Calculated properties

Q: What does rev-vdW-DF2 give for NiCp(NO) adsorbed on Al-terminated NiAl(100) (remark: an adsorbate's ring lies on the surface, and has nearly left its metal)?
A: The zero-point energy change on adsorption is -0.12 eV, the net Bader charge on the adsorbate is -3.91 e, the work function change on adsorption (one adsorbate per 1.0 nm²) is 0.07 eV and the highest harmonic wavenumber of the adsorbate is 3081 cm-1.